Computed values

Sc at the coincidence interface of Mo(110) with N-terminated TiN(111), one solute atom per 0.98 nm², matched at 14:13 surface cells, rotated by 0.8°, TiN strained by 0.2% and -2.7%; r2SCAN meta-GGA (remark: not checked against measurements; an idealized interface, with no sites tried inside the TiN; the fracture surfaces are metastable); free-surface segregation energy from a substitutional site in bulk Mo (negative if bound) (solute on the Mo fracture surface): -1.50 eV